crystal, space group, system, theory, Ge–Sb nearest-neighbour bond length for charge 0 [Å], "off-center distance of the Ge dopant, charge state 0 [Å]", Ge–Sb nearest-neighbour bond length for charge -2 [Å], "off-center distance of the Ge dopant, charge state -2 [Å]"
BiSbTe₃, #10, "Ge_Te, ordered alloy, site 2n, 1 × Sb + 2 × Bi at ⟨d⟩ = 3.04 Å", r2SCAN+rVV10, 2.79, 0.30, 2.78, 0.23